We ran r2SCAN+rVV10 on the reaction Mo(cht)(CO)3 → C10H7MoO3* + H* (by C-H scission; Mo(cht)(CO)3 = tricarbonyl(cycloheptatriene)molybdenum) on pristine Co(0001) (0.84 nm² of surface per supercell) (remark: not checked against measurements; other bonds change too) and found that its reaction energy from the separated reactants to the adsorbed products is -2.38 eV.
When the reaction [C6H5N]H* + Y(MeCp)3 → [C6H5N]Y(MeCp)2* + MeCpH (Y(MeCp)3 = tris(methylcyclopentadienyl)yttrium) at a full inhibitor layer of aniline (bound by aniline + OH* → C6H6N* + H2O; 4.2 per nm²), less one molecule per cell, on a-HfO2 with an OH site density of 6.7 sites/nm² (1.19 nm² of surface per supercell) is calculated with rev-vdW-DF2//r2SCAN+rVV10 (remark: not checked against measurements; one patch of a glass that a learned potential made), the reaction energy from the separated reactants to the adsorbed products is 0.63 eV.
We ran r2SCAN+rVV10 on the reaction Ru(EtCp)2 → C14H17Ru* + H* (by C-H scission; Ru(EtCp)2 = bis(ethylcyclopentadienyl)ruthenium) at a full inhibitor layer of aniline (bound by aniline + OH* → C6H6N* + H2O; 2.7 per nm²), less one molecule per cell, on amorphous MoO3 with 4.1 OH per nm² (a model of molybdenum's native oxide) (1.46 nm² cell) (remark: not checked against measurements; a structure isn't fully relaxed; one patch of a glass that a learned potential made) and found that its reaction energy from the separated reactants to the adsorbed products is -0.27 eV.
We ran HSE06-D3(BJ)//r2SCAN+rVV10 on the reaction Ru(tmm)(CO)3 → Ru(tmm)(CO)2* + CO (Ru(tmm)(CO)3 = tricarbonyl(trimethylenemethane)ruthenium) at a full inhibitor layer of butylphosphonic acid (bound by BuPO3H2 → PC4H10O3* + H*; 2.8 per nm²), less one molecule per cell, on wurtzite-structure (B4) CoO(0001) with 5.7 bridging OH per nm², standing in for the native oxide of cobalt (1.40 nm² of surface per supercell) (remark: not checked against measurements; a product has no bond to the surface, and might desorb) and found that its reaction energy from the separated reactants to the adsorbed products is 0.50 eV.
We ran rev-vdW-DF2//r2SCAN+rVV10 on the reaction [C6H5N]H* + NiCp2 → [C6H5N]Ni(C5H5)* + CpH (NiCp2 = bis(cyclopentadienyl)nickel) at a full inhibitor layer of aniline (bound by aniline → C6H6N* + ½ H2; 1.9 per nm²), less one molecule per cell, on pristine Ru(0001) (1.57 nm² of surface per supercell) (remark: not checked against measurements) and found that its net reaction energy with reactants and products at infinite separation is -1.29 eV.
We ran rev-vdW-DF2//r2SCAN+rVV10 on the reaction MoO2Cl2 → MoO2Cl* + Cl* at a full inhibitor layer of CF3C2H4SH (bound by CF3C2H4SH → C3H4SF3* + ½ H2; 5.9 per nm²), less one molecule per cell, on pristine Mo(110) (1.54 nm² of surface per supercell) (remark: not checked against measurements; the reference layer relaxed to a lower form) and found that its reaction energy from the separated reactants to the adsorbed products is -2.39 eV.
When the reaction O-H* + WOCl4 → O-WOCl3* + HCl at a full inhibitor layer of aniline (bound by aniline + OH* → C6H6N* + H2O; 4.5 per nm²), less one molecule per cell, on amorphous Al2O3 with 7.2 OH per nm² (1.11 nm² cell) is calculated with r2SCAN+rVV10 (remark: not checked against measurements; one patch of a glass that a learned potential made; the slab has a lower form), the net reaction energy with reactants and products at infinite separation is 0.97 eV.
We ran rev-vdW-DF2//r2SCAN+rVV10 on the reaction Hf(NMe2)4 → C8H23HfN4* + H* (by C-H scission, on the surface's metal atoms; Hf(NMe2)4 = tetrakis(dimethylamido)hafnium) at a full inhibitor layer of aniline (bound by aniline → C6H6N* + ½ H2; 3.9 per nm²), less one molecule per cell, on bare cubic-phase TaN(100) with a distortion (1.54 nm² of surface per supercell) (remark: not checked against measurements; its electronic state is in doubt; the ideal slab's distortion is peculiar to this cell) and found that its reaction energy from the separated reactants to the adsorbed products is -1.62 eV.